Calculated properties

Q: What does PBE give for In$_\text{Hg}$ in wurtzite HgS (1 out of 18)?
A: The substitution energy is -0.77 eV.

Task: estimate the r²SCAN+D3(BJ) result for an ultrathin sheet of trigonal Br1 Y1 (space group P$\bar{3}$m1) (3L).
Answer: cleavage energy E$_{cl}$ 0.24 J m-2

Q: What does PBEsol give for Cu3Au-type Ag$_{3}$Au?
A: The density is 12.97 g/cm^3, the nearest-neighbor distance averaged over all atoms is 2.867 Å, the lattice parameter a is 4.055 Å, the Au–neighbour distance averaged over the 12 closest atoms is 2.867 Å and the Ag–neighbour distance averaged over the 12 closest atoms is 2.867 Å.

Task: estimate the PET-OMAD-S+D3(BJ) (machine-learned potential) result for a sheet of W2S3Se (space group Pmn21) (2 layers).
Answer: cleavage energy E$_{cl}$ 0.96 J m-2

Task: estimate the PBEsol result for neutral Va$_\text{Al}$ (site 3 of 5) in monoclinic Al5 Ga1 P6 (space group Cm) (36-atom supercell, elemental reference states) (remark: doubtful).
Answer: defect formation energy 5.17 eV

Q: What does r²SCAN give for trigonal C1 Ge5 Si2 (11$\bar{2}$0) (space group P3m1) (3.8 Å thick film)?
A: The calculated band gap E$_{g}$ is 0.74 eV.

Q: What does HSE06@PBE give for cubic LaOF (110) (space group F$\bar{4}$3m) (10.2 Å thick film)?
A: The electron affinity (EA) is 0.77 eV.

Q: What does PBE give for a (110) slab of B1 N1 (thickness of about 9 Å, with substitution of the outermost B by Al)?
A: The nearest-neighbor distance averaged over all atoms is 1.598 Å, the distance between the outermost atomic planes is 8.244 Å and the distance from a substituted site to the nearest host atom in the film is 1.801 Å.